First-principles data

PBEsol gives Ti5W2 (I4/mmm, No. 139) a cell volume per atom of 16.3 A^3/atom.